Calculated properties

Calculations on corundum-type Mg<sub>4</sub>Ta<sub>2</sub>O<sub>9</sub> (+3% biaxial strain in the (11-20) plane) with PBEsol yield a strain normal to the (11-20) plane of -2.150 %.
Calculations on intermetallic Ru<sub>9</sub>Al (P-6m2) (-1.5% biaxial strain in the (11-20) plane) with r2SCAN yield a strain normal to the (11-20) plane of 1.091 %.